First-principles data

| formula | symmetry | system | functional | remark | relaxation volume ΔV_rel [Å³] | strain derivative of the formation energy under tensile biaxial strain in the (110) plane [meV/%] | strain derivative of the defect formation energy under uniaxial tension along [100] [meV/%] |
|---|---|---|---|---|---|---|---|
| niobium metal | Im-3m | W on a lattice site | r²SCAN | the same calculation in PBEsol missed its lab check | -2.6 | 13 | 8 |